Simulation summary

Measurements on GaBr3 (phase not stated) find a cohesive energy of 2.64 eV per atom (heats of formation). According to r²SCAN, GaBr3 (P21/c) has a binding energy per atom relative to free atoms of 2.64 eV per atom.
Experiment gives KF (Fm-3m) a cohesive energy of 175.8 kcal/mol (experimental atomization energy per formula unit). At the r2SCAN+rVV10 level, B1 potassium fluoride shows a binding energy per atom relative to free atoms of 3.87 eV per atom.
At the r²SCAN level, TlHgCl3 (Pnma) shows a binding energy per atom relative to free atoms of 2.27 eV per atom.
At the r2SCAN+rVV10 level, cubic cesium sodium iron chloride shows a binding energy per atom relative to free atoms of 3.47 eV per atom.
As measured, SnSe (Pnma) has a cohesive energy of 619 kJ/mol, or 3.21 eV per atom (heats of formation). At the r²SCAN level, orthorhombic tin selenide (Pnma, No. 62) shows a binding energy per atom relative to free atoms of 3.33 eV per atom.
At the r²SCAN level, Mg10Si3O18H4 (Pnn2, No. 34) shows a binding energy per atom relative to free atoms of 5.32 eV per atom.
According to r²SCAN, InNaSe2 (R-3m, No. 166) has a binding energy per atom relative to free atoms of 3.14 eV per atom.
At the r2SCAN+rVV10 level, Ag2Y (I4/mmm, No. 139) shows a binding energy per atom relative to free atoms of 3.87 eV per atom.
According to r²SCAN, perovskite potassium magnesium fluoride has a binding energy per atom relative to free atoms of 4.62 eV per atom.
According to r²SCAN, CsCl-type cesium auride has a binding energy per atom relative to free atoms of 2.41 eV per atom.
When SrS (Fm-3m) is measured, the cohesive energy is 212 kcal/mol (0 K). At the r²SCAN level, rock-salt SrS (Fm-3m) shows a binding energy per atom relative to free atoms of 4.84 eV per atom.
At the r²SCAN level, m-lanthanum vanadate shows a binding energy per atom relative to free atoms of 6.59 eV per atom.
At the r²SCAN level, α-molybdenum disilicide shows a binding energy per atom relative to free atoms of 5.45 eV per atom.
When Mo2C (β, hexagonal, P63/mmc) is measured, the cohesive energy is 7.18 eV per atom (atomization energy from thermochemical data at 298 K). At the r²SCAN level, orthorhombic dimolybdenum carbide shows a binding energy per atom relative to free atoms of 6.42 eV per atom.
According to r²SCAN, C14 Laves phase Fe2Ta has a binding energy per atom relative to free atoms of 5.83 eV per atom.
At the AFQMC level, BaH2 (Pnma) (on the r2SCAN structure) shows a binding energy per atom relative to free atoms of 2.78 eV per atom.
At the r²SCAN level, O3-lithium cobalt oxide shows a binding energy per atom relative to free atoms of 4.75 eV per atom.
When GaAs (F-43m) is measured, the cohesive energy is 3.26 eV per atom (bulk 3D crystal). At the r²SCAN level, zinc-blende gallium arsenide shows a binding energy per atom relative to free atoms of 3.30 eV per atom.
According to r²SCAN, AuLaSb2 (P4/nmm, No. 129) has a binding energy per atom relative to free atoms of 3.96 eV per atom.
At the r²SCAN level, full-Heusler InTiNi2 shows a binding energy per atom relative to free atoms of 4.45 eV per atom.
When BaS (Fm-3m) is measured, the cohesive energy is 918 kJ/mol, or 4.76 eV per atom (heats of formation). At the RPA level, rock-salt barium sulfide (Fm-3m, No. 225) (geometry from r2SCAN plus rVV10 nonlocal correlation) shows a binding energy per atom relative to free atoms of 4.70 eV per atom.
According to r²SCAN, colquiriite LiCAF has a binding energy per atom relative to free atoms of 5.26 eV per atom.
According to r²SCAN, In4Te3 (tetraindium tritelluride) (Pnnm, No. 58) has a binding energy per atom relative to free atoms of 2.74 eV per atom.
At the r2SCAN+rVV10 level, Ag3CuS2 (I41/amd) shows a binding energy per atom relative to free atoms of 3.42 eV per atom.